DFT results

Compound	Symmetry	Functional	Remark	Maximum zone-center phonon frequency (no LO-TO splitting) [cm-1]
BaCu₂Ga₅ intermetallic	Immm	PET-OMat-S (machine-learned potential)	without LO-TO splitting	248
Sc₄Co₂Cu intermetallic	R-3m	PBEsol	without LO-TO splitting	268
niobium tungsten molybdenum carbide NbWMo₂C₂	P2₁	SevenNet-l3i5 (machine-learned potential)	without LO-TO splitting	606
Y6Ru5Ag	Immm	PBEsol	without LO-TO splitting	212
MnFe₅Ni₆ intermetallic	C2/m	MEAM (force field)	without LO-TO splitting	280
rubidium thallium bromide Rb₂TlBr₃	Immm	PBEsol	without LO-TO splitting	102
Ba3Ga4Si2	C2/m	PBEsol	without LO-TO splitting	323
Ca₄PtAu intermetallic	P4/mmm	PET-OMat-S (machine-learned potential)	without LO-TO splitting	212
YTaN2O	Pnma	PBEsol	without LO-TO splitting	878
Mn₂CuAs₂O₈	P-1	PBEsol	without LO-TO splitting	804
Ag₂CdSiSeTe₃	Cm	PET-OMat-S+D3(BJ) (machine-learned potential)	without LO-TO splitting	376
BeCdHgTe3	Cm	PET-MAD-S 1.6 (machine-learned potential)	without LO-TO splitting	426
Ti₄Ru₅Ga intermetallic	P4/mmm	PET-OMat-S (machine-learned potential)	without LO-TO splitting	362
V₄CrCo intermetallic	P4/mmm	PET-OMat-S (machine-learned potential)	without LO-TO splitting	316
MnVSb2O8	Cmmm	SevenNet-l3i5 (machine-learned potential)	without LO-TO splitting	712
Mg₃La₄Y intermetallic	P4/mmm	PBEsol	without LO-TO splitting	207